Calculated properties

| Compound | Symmetry | System | Method | Nearest-neighbour distance d<sub>NN</sub> of Be (neighbour: S), charge 0 [Å] | Magnitude of the Be displacement from its lattice site for defect charge 0 [Å] | Nearest-neighbour distance d<sub>NN</sub> of Be (neighbour: S), charge -1 [Å] | Magnitude of the Be displacement from its lattice site for defect charge -1 [Å] |
|---|---|---|---|---|---|---|---|
| 2H-tungsten disulfide | #194 | Be<sub>W</sub> | DD-RSH-CAM | 2.02 | 0.82 | 2.02 | 0.79 |